First-principles data

Formula; Space group; Case; Theory; Remark; Atomic spin population (Voronoi partitioning) [electrons]
diamond cubic Si; Fd-3m; Au on Si's site next to B on Si's site, charge +1, spin 1/2, about C3v symmetry, nucleus: Si with 1 B at 2.06 Å and 3 Si at 2.38 to 2.39 Å, 2.06 Å from the atom with the most spin, mean of 3 alike; r²SCAN on HSE06 geometries; sensitive to the k-mesh; 0.011
beta-N4Si3; -; V_{N}-Si_{N} pair, charge -3, spin 1/2, on the N site with 3 Si at a mean 1.74 Å and the N site with 3 Si at a mean 1.74 Å, about C1 symmetry, nucleus: Si with 4 N at 1.69 to 1.75 Å, 5.23 Å from the atom with the most spin; DD-PBE0 on HSE06 geometries; -; 0.012
4H-SiC; P63mc; interstitial H next to interstitial O, 4H polytype, charge 0, spin 1/2, about C1 symmetry, nucleus: Si with 3 C at 1.83 to 1.89 Å and 1 O at 1.87 Å, with the most spin; PBEsol on HSE06 geometries; this charge is never the stable one; 0.162
monoclinic HfO2; -; Ru_{i}, charge +1, spin 1/2, about Ci symmetry, nucleus: Hf with 7 O at 2.04 to 2.24 Å, 7.03 Å from the atom with the most spin, mean of 2 alike; DD-PBE0 on HSE06 geometries; -; 0.000